Simulation summary

monoclinic yttrium niobium oxide (YNbO₄) (P2₁, monoclinic) was studied in MACE-MPA-0 (machine-learned potential), where its wavenumber of the lowest-lying optical phonon at the Brillouin zone centre (negative if imaginary) equals 95.23 cm^-1.

rhombohedral lanthanum gallium aluminum oxide (La₂GaAlO₆) (R3̄, rhombohedral) was studied in LDA, where its wavenumber of the lowest-lying optical phonon at the Brillouin zone centre (negative if imaginary) equals 29.42 cm^-1, its ε_∞ (isotropic average) equals 4.726, its static refractive index n(0) averaged over directions equals 2.174 and its double refraction (n_e − n_o) equals -0.039.

monoclinic Hf₃S₄Se₂ (C2/m, monoclinic) was studied in PET-MAD-S 1.6+D3(BJ) (machine-learned potential), where its wavenumber of the lowest-lying optical phonon at the Brillouin zone centre (negative if imaginary) equals 52.32 cm^-1.

YScInN3 (C2/m) was studied in PET-OMat-S (machine-learned potential), where its wavenumber of the lowest-lying optical phonon at the Brillouin zone centre (negative if imaginary) equals 116.3 cm^-1.

In2S2Se (C2) was studied in PET-OMat-S (machine-learned potential), where its wavenumber of the lowest-lying optical phonon at the Brillouin zone centre (negative if imaginary) equals 47.73 cm^-1.

monoclinic MoAg intermetallic (P2₁/m, monoclinic) was studied in PBEsol, where its wavenumber of the lowest-lying optical phonon at the Brillouin zone centre (negative if imaginary) equals 97.20 cm^-1.

Within PET-OMat-S (machine-learned potential), trigonal TiCuAl₃ intermetallic (P3m1, trigonal) is found to have a wavenumber of the lowest-lying optical phonon at the Brillouin zone centre (negative if imaginary) of 126.0 cm^-1.

monoclinic zirconium vanadium selenide (ZrVSe₄) (Pc, monoclinic) was studied in MACE-MPA-0 (machine-learned potential), where its wavenumber of the lowest-lying optical phonon at the Brillouin zone centre (negative if imaginary) equals 51.88 cm^-1.